{"compound": "Ti6Pd5Au", "space_group": "Immm", "method": "DFT-r2SCAN", "elastic shear modulus [GPa]": 64.4, "Young's modulus E [GPa]": 171, "Poisson's ratio": 0.33, "D_calc [g/cm3]": 8.99, "bulk modulus (K) [GPa]": 162, "universal anisotropic index": 1.2}
{"compound": "C8H4N2", "space_group": "P21/c", "method": "r²SCAN+rVV10", "effective mass of electrons [m₀]": 3.20}
{"compound": "CeIrH3", "space_group": "Cmcm, orthorhombic", "method": "DFT-r2SCAN", "400–700 nm absorption cross section per volume of a sphere in water in the small-particle limit [μm²/μm³]": 18, "700–1350 nm absorption cross section per volume of a sphere in water in the small-particle limit [μm²/μm³]": 3.4}
{"compound": "MgGa2Te4", "space_group": "P-42m, tetragonal", "method": "r²SCAN with spin–orbit coupling", "spin-splitting energy ΔE (VB) [meV]": 6, "valence-band spin-splitting coefficient α [eV Å]": 0.25, "conduction band spin-splitting energy [meV]": 0.00, "conduction-band spin-splitting coefficient α [eV Å]": 0.30}
{"compound": "CaScSe2", "space_group": "R-3m", "method": "DFT-r2SCAN", "V/N [A^3/atom]": 22.8}
{"compound": "La2SiAs", "space_group": "Cmcm, orthorhombic", "method": "r²SCAN+rVV10", "elastic shear modulus [GPa]": 38.6, "Young's modulus E [GPa]": 97.5, "Poisson's ratio": 0.26, "D_calc [g/cm3]": 5.63, "bulk modulus (K) [GPa]": 67.4, "universal anisotropic index": 1.0}
{"compound": "SrCu3S3", "space_group": "P63/m", "method": "DFT-r2SCAN", "main component V_zz of the EFG tensor at Sr [×10²¹ V/m²]": -2.97, "Sr quadrupolar asymmetry parameter η_Q": 0.00, "Sr quadrupolar coupling constant C_Q (absolute value) [MHz]": 21.9, "highest zero-field quadrupole resonance frequency of the Sr nuclei [MHz]": 3.65, "main component V_zz of the EFG tensor at Cu [×10²¹ V/m²]": 4.82, "Cu quadrupolar asymmetry parameter η_Q": 0.47}
{"compound": "ZrCo4Ge6", "space_group": "I-42m, tetragonal", "method": "DFT-r2SCAN", "remark": "metallic, and in good metals electrons carry most of the heat", "ratio of bulk modulus to shear modulus": 2.75, "longitudinal wave speed c_L [km/s]": 5.35, "shear-wave speed c_s [km/s]": 2.65, "average sound velocity [km/s]": 2.97, "θ_D [K]": 361, "κ_min [W m⁻¹ K⁻¹]": 0.99}
{"compound": "GaSbI", "space_group": "C2/m, monoclinic", "method": "r²SCAN with spin–orbit coupling", "spin-splitting energy ΔE (VB) [meV]": 0.00, "valence-band spin-splitting coefficient α [eV Å]": 0.00, "conduction band spin-splitting energy [meV]": 0.00, "conduction-band spin-splitting coefficient α [eV Å]": 0.00}
{"compound": "ScZr5Al3", "space_group": "P63/mcm, hexagonal", "method": "DFT-r2SCAN", "DOS at the Fermi level [per eV per atom]": 0.72}
{"compound": "Y2Ru3Si", "space_group": "P63/mmc, hexagonal", "method": "DFT-r2SCAN", "ħω_p (intraband, unscreened) [eV]": 3.14, "lowest plasmon excitation energy [eV]": 15.58, "localized surface plasmon resonance quality factor −ε_1/ε_2 at 633 nm": 0.03, "solar absorptance at zero transmittance [%]": 37, "T_vis of a 10 nm film [%]": 18, "width of the hyperbolic frequency range [eV]": 0.00}
{"compound": "RbK3(SO4)2", "space_group": "P-3m1", "method": "DFT-r2SCAN", "ΔH_f [eV atom⁻¹]": -2.00}
{"compound": "Pd5PtAu6", "space_group": "Immm, orthorhombic", "method": "DFT-r2SCAN", "unscreened plasma frequency [eV]": 5.91, "root-mean-square Fermi velocity [×10⁵ m/s]": 7.00, "resistivity–mean free path product (ρλ) [×10⁻¹⁶ Ω m²]": 11.1, "lowest plasma frequency ω_p [eV]": 5.85, "largest intraband plasma frequency [eV]": 6.00, "ρ_0λ along the best axis [×10⁻¹⁶ Ω m²]": 10.0}
{"compound": "Mg3Au3Zn2", "space_group": "Immm, orthorhombic", "method": "DFT-r2SCAN", "color coordinate L*": 92, "CIELAB a*": 0.00, "yellowness (b*)": -1, "metric chroma C*_ab": 1}
{"compound": "Ba3Si23", "space_group": "Pm-3n, cubic", "method": "DFT-r2SCAN", "main component V_zz of the EFG tensor at Ba [×10²¹ V/m²]": -0.34, "Ba quadrupolar asymmetry parameter η_Q": 0.00, "Ba quadrupolar coupling constant C_Q (absolute value) [MHz]": 1.94, "highest zero-field quadrupole resonance frequency of the Ba nuclei [MHz]": 0.968}
{"compound": "Ca2PtCu3Ge4", "space_group": "P-4m2, tetragonal", "method": "DFT-r2SCAN", "mean Ca Bader volume [Å^3]": 13.6, "mean Pt Bader volume [Å^3]": 23.5, "mean Cu Bader volume [Å^3]": 15.6, "mean Ge Bader volume [Å^3]": 19.8}
{"compound": "K4IrO6", "space_group": "R-3c, rhombohedral", "method": "DFT-r2SCAN", "main component V_zz of the EFG tensor at O [×10²¹ V/m²]": -7.39, "O quadrupolar asymmetry parameter η_Q": 0.58, "O quadrupolar coupling constant C_Q (absolute value) [MHz]": 4.57, "highest zero-field quadrupole resonance frequency of the O nuclei [MHz]": 1.30}
{"compound": "TlAgBiCl6", "space_group": "C2", "method": "DFT-HSE06", "maximum magnitude of the atomic-sphere moment μ(Ag) [Bohr magnetons]": 0.38, "maximum magnitude of the atomic-sphere moment μ(Cl) [Bohr magnetons]": 0.12}
{"compound": "Ca2Cu2Ga3", "space_group": "C2/m, monoclinic", "method": "DFT-r2SCAN", "V/N [A^3/atom]": 19.0}
{"compound": "Rb2CO3", "space_group": "P21/c, monoclinic", "method": "DFT-r2SCAN", "elastic constant C44 [GPa]": 11.5, "elastic constant C55 [GPa]": 13.0, "elastic constant C66 [GPa]": 19.6, "elastic constant C15 [GPa]": -12.6, "elastic constant C25 [GPa]": -4.3, "elastic constant C35 [GPa]": -4.7}
{"compound": "Ir3Zn2Si", "space_group": "Cmmm, orthorhombic", "method": "DFT-r2SCAN", "Fermi-level DOS including spin-orbit effects [per eV per atom]": 0.18, "SOC-corrected cohesive energy [eV atom⁻¹]": 4.89}
{"compound": "Au2TiSn", "space_group": "P4/mmm, tetragonal", "method": "DFT-r2SCAN", "Au 5d orbital occupancy per atom": 9.7, "occupied Au 5d band centre relative to E_F [eV]": -4.86, "Ti 3d orbital occupancy per atom": 3.0, "occupied Ti 3d band centre relative to E_F [eV]": -1.56, "Sn 5s orbital occupancy per atom": 1.5, "occupied Sn 5s band centre relative to E_F [eV]": -7.78}
{"compound": "Bi(NO3)3", "space_group": "P21/c, monoclinic", "method": "r²SCAN+rVV10", "bulk modulus B [GPa]": 22}
{"compound": "HfPdAs", "space_group": "I4/mmm, tetragonal", "method": "DFT-r2SCAN", "Re(ε) at 633 nm": 6.8, "ε″(633 nm)": 17}